Calculated properties

Q: What does HSEsol give for the Al_{Zn}–Cu_{Zn} complex in zincite (ZnO) (ground-state configuration in each charge state) (remark: its two charges lie on unlike sites or axes; not checked against measurements)?
A: The transition level above valence band (+1/0) is 2.24 eV, the pressure coefficient of the transition level's height above the valence band (+1/0) is 1 meV/GPa and the pressure coefficient of the transition level's depth below the conduction band (+1/0) is 13 meV/GPa.

Q: What does DD-RSH-CAM give for Al_{Ge} in ordered GeSe0.25S0.75 (space group P-1, No. 2) (ordered compound, not a random alloy, Wyckoff site 2i, 3 × S at d_avg = 2.44 Å) (remark: a charge may not be stable; this method missed its lab check)?
A: The transition level above valence band (+1/0) is 0.78 eV, the transition level below conduction band (+1/0) is 0.80 eV, the transition level above valence band (0/-1) is 0.81 eV and the transition level below conduction band (0/-1) is 0.76 eV.

Q: What does G0W0@r²SCAN + r²SCAN+rVV10 relaxation energies give for N_{i} in stibnite Sb2S3 (space group Pnma, No. 62) (remark: a lower state may be missing; a charge may not be stable; not converged with the cell's size; not checked against measurements)?
A: The transition level above valence band (+4/+3) is 0.38 eV.

Task: estimate the DD-r²SCAN result for Sn on In's site next to a vacancy of In in CuAu-I ordered InGaAs2 (space group P-4m2) (an ordered alloy, in its lowest form at each charge) (remark: not checked against measurements).
Answer: transition level above valence band (-1/-2) 0.47 eV, pressure coefficient of the transition level's height above the valence band (-1/-2) 6 meV/GPa and pressure coefficient of the transition level's depth below the conduction band (-1/-2) 94 meV/GPa

Q: What does HSE06 give for a W-site Nb next to a Se-site C in an unsupported 2H-WSe2 monolayer (remark: such values missed their lab check)?
A: The transition level above valence band (-1/-2) is 2.21 eV, the transition level below conduction band (-1/-2) is -0.14 eV and the transition level relative to the vacuum level (-1/-2) is -3.26 eV.

Q: What does G0W0@r²SCAN + r²SCAN relaxation energies give for Pd_{Hf} in ordered Hf0.5Zr0.5O2 (space group Cmmm, No. 65) (remark: less sure for a partly filled d or f shell; the host's gap may be too narrow; not converged with the cell's size; not checked against measurements)?
A: The transition level above valence band (-3/-4) is 4.44 eV.

Task: estimate the DD-r²SCAN result for the C_{i}–C_{i} complex in 4H-SiC (spin magnetic moments of 0 and 1 μB in charge states +2 and +1, respectively).
Answer: transition level above valence band (+2/+1) 0.44 eV and transition level below conduction band (+2/+1) 3.06 eV

Task: estimate the PBEsol on r²SCAN geometries result for an extra W atom in organosilicate glass (SiCOH) with CH2 as a quarter of its bridges (mean over cells' lowest sites) (remark: not checked against measurements; the glass is a bond-switching model; inside a band).
Answer: transition level above valence band (+3/+2) -0.62 eV

Q: What does DD-r²SCAN give for the Zr_{Si}–V_{Si} complex in low quartz (SiO2) (spin magnetic moments of 1 and 0 μB in charge states -1 and -2, respectively) (remark: the same atoms are lower as another defect; it has rearranged away from the named sites)?
A: The transition level above valence band (-1/-2) is 6.11 eV and the transition level below conduction band (-1/-2) is 4.47 eV.

Q: What does HSEsol give for Ga_{Sb} in cubic GaSb (ground-state configuration in each charge state) (remark: not checked against measurements)?
A: The transition level above valence band (-1/-2) is 0.18 eV, the pressure coefficient of the transition level's height above the valence band (-1/-2) is 3 meV/GPa and the pressure coefficient of the transition level's depth below the conduction band (-1/-2) is 139 meV/GPa.

Task: estimate the HISS result for the Li_{Ga}–Mg_{Ga} complex in wurtzite GaN (spin magnetic moments of 2 and 1 μB in charge states -1 and -2, respectively) (remark: the pair isn't bound at some charges; this method missed its lab check).
Answer: transition level above valence band (-1/-2) 1.41 eV and transition level below conduction band (-1/-2) 2.65 eV

Q: What does HSE06 give for Cd_{W} in WO3 (space group P2_1/c, No. 14) (remark: a charge may not be stable; the carriers may be the host's own; the host's gap is unsure)?
A: The transition level above valence band (+4/+3) is 0.68 eV and the transition level below conduction band (+4/+3) is 2.48 eV.

Task: estimate the r²SCAN with HSE06 band edges result for vanadium substituting for barium in tetragonal BaTiO3 (space group P4mm, No. 99) (remark: the perfect host is probably unstable at 0 K; less sure for a partly filled d or f shell; the host's gap is unsure; this method missed its lab check).
Answer: transition level above valence band (+3/+1) 1.93 eV, transition level below conduction band (+3/+1) 1.38 eV, transition level above valence band (+1/0) 3.13 eV and transition level below conduction band (+1/0) 0.18 eV

Q: What does DD-RSH-CAM give for Ru_{i} in ordered Mg0.5Zn0.5Se (space group P-4m2, No. 115) (ordered phase of the alloy) (remark: a lower state may be missing; less sure for a partly filled d or f shell; this method missed its lab check)?
A: The transition level above valence band (+2/+1) is 1.50 eV, the transition level below conduction band (+2/+1) is 2.25 eV, the transition level above valence band (+1/0) is 2.35 eV and the transition level below conduction band (+1/0) is 1.40 eV.

Task: estimate the r2SCAN result for the La_{Zr}–V_{O} complex in m-ZrO2 (ground-state configuration in each charge state) (remark: not checked against measurements).
Answer: transition level above valence band (0/-1) 3.82 eV, pressure coefficient of the transition level's height above the valence band (0/-1) 13 meV/GPa and pressure coefficient of the transition level's depth below the conduction band (0/-1) -12 meV/GPa

Q: What does HSE06 give for the N_{O}–H_{i} complex in α-quartz GeO2 (space group P3_121, No. 152) (ground-state configuration in each charge state) (remark: not checked against measurements)?
A: The transition level above valence band (+1/0) is 1.37 eV, the pressure coefficient of the transition level's height above the valence band (+1/0) is 20 meV/GPa and the pressure coefficient of the transition level's depth below the conduction band (+1/0) is 36 meV/GPa.

Task: estimate the HISS result for the Zn_{Si}–C_{i} complex in diamond cubic Si (net spin moment: 1 μB for charge -1, 0 μB for charge -2, metastable defect configuration for charge -1) (remark: the same atoms are lower as another defect; this method missed its lab check).
Answer: transition level above valence band (-1/-2) 1.25 eV and transition level below conduction band (-1/-2) 0.17 eV

Task: estimate the G0W0@r²SCAN + r²SCAN relaxation energies result for P on Mg's site in MgZn7Se8 (space group F-43m) (an ordered alloy) (remark: an unsure finite-size correction; a charge may not be stable; the host's gap may be too narrow; not converged with the cell's size; not checked against measurements).
Answer: transition level above valence band (+3/+2) 0.57 eV

Q: What does HSE06 give for W_{Al} in corundum (Al2O3) (spin magnetic moments of 1 and 0 μB in charge states -2 and -3, respectively) (remark: one charge is never the lowest (negative U); a lower state was found)?
A: The transition level above valence band (-2/-3) is 7.50 eV and the transition level below conduction band (-2/-3) is 0.61 eV.